Cd4Te2SeS (I-42m), Cd vacancy / r2SCAN+rVV10 with HSE06 band edges (remark: further charges may be stable) / zero-phonon transition energy for electron capture by the q = -1 defect: 0.75 eV / structural relaxation energy after a defect of charge -1 captures an electron: 0.17 eV / average phonon energy for electron capture in charge state -1: 16 meV / lower bound to the Huang-Rhys S factor for electron capture at a centre in charge state -1: 10.5 / classical NMP barrier (e⁻ capture, initial charge state -1): 0.50 eV / luminescence peak if a centre of charge -1 captures an electron radiatively: 0.58 eV